Calculated properties

Task: estimate the r2SCAN meta-GGA result for a (11-20)-oriented Sn2MgAs2 surface [#166] (8.1 Å thick).
Answer: γ_surf 0.49 J/m²

Task: estimate the MACE-MPA-0 (machine-learned potential) result for the (100) surface of MgNiP [P4/nmm] (5.6 Å film).
Answer: γ_surf 0.95 J/m²

Q: What does PET-OMat-S (machine-learned potential) give for a (11-20)-oriented Ga4NiCo2Ir surface [#166] (6.2 Å thick)?
A: The γ_surf is 1.14 J/m².

Q: What does DFT (PBEsol) give for a (0001)-oriented A-gadolinium sesquioxide surface (5.8 Å thick)?
A: The γ_surf is 0.87 J/m².

Q: What does r2SCAN meta-GGA give for a (010)-oriented Pt4Ca3Si2 surface [#12] (4.2 Å thick)?
A: The γ_surf is 1.12 J/m².

Q: What does HSEsol give for a (100)-oriented GaCuSrSi2 surface [#119] (6.4 Å thick) (remark: doubtful: it includes the strain energy of another functional's geometry)?
A: The γ_surf is 0.93 J/m².

Q: What does PET-MAD-S 1.6 (machine-learned potential) give for the (110) surface of Sc5Pt4Ga [P4/mmm] (7.0 Å film)?
A: The γ_surf is 1.18 J/m².

Q: What does WC give for a (11-20)-oriented Zn2CuBa surface [#166] (4.3 Å thick)?
A: The γ_surf is 1.09 J/m².